Crystal & Space group & Method & Remark & Speed of sound (shear waves, polycrystal) [km s⁻¹] & Debye temperature from elastic wave velocities [K] \\
\hline
Mo$_{3}$WC$_{4}$ (molybdenum tungsten carbide) & #8 & PET-OMat-S (machine-learned potential) & - & 3.222 & 474.9 \\
Mg$_{4}$Sn$_{3}$GeP$_{8}$ & #1 & PBEsol & - & 2.800 & 322.9 \\
Y$_{2}$RuSi (yttrium ruthenium silicide) & #38 & PBEsol & - & 2.344 & 283.1 \\
TiV$_{3}$O$_{6}$ (titanium vanadium oxide) & #146 & PBEsol & doubtful & 4.216 & 662.6 \\
Al$_{8}$Cu$_{3}$Ir intermetallic & #89 & LDA & - & 2.860 & 392.4 \\
Sc$_{2}$NiAs (scandium nickel arsenide) & #38 & HSE06 & - & 3.606 & 457.5 \\
BaCl$_2$N$_6$Sr & Pm & N12 & - & 2.366 & 299.6 \\
Ta3VWCr & Imm2 & SevenNet-0 (machine-learned potential) & - & 1.442 & 193.5 \\
MnW5Si2 & P-4m2 & r²SCAN & - & 3.118 & 427.1 \\
Al3PAs2 & P63mc & PBEsol & - & 3.491 & 413.0 \\
Na$_{2}$HfZr$_{3}$N$_{6}$ (sodium hafnium zirconium nitride) & #8 & PBEsol & - & 3.721 & 527.1 \\
Al$_{2}$ZnSnN$_{4}$ (aluminum zinc tin nitride) & #6 & PBEsol & - & 4.099 & 595.9 \\